DFT results

interstitial H near the interface of Al2O3 on As-terminated In0.5Ga0.5As(001), 1.3 Å into In₀.₅Ga₀.₅As, measured from its bottom As-terminated (001) boundary with Al₂O₃ (interface 2), bonds to As: 1 at q = +1, 1 at q = -1; HSE06 (remark: one site in one model; one charge is only metastable; not converged with the cell's size; this method missed its lab check); transition level above valence band of In0.5Ga0.5As (+1/-1) 0.68 eV; transition level below conduction band of In0.5Ga0.5As (+1/-1) -0.16 eV; transition level above valence band of amorphous Al2O3 (+1/-1) 4.26 eV; transition level below conduction band of amorphous Al2O3 (+1/-1) 1.17 eV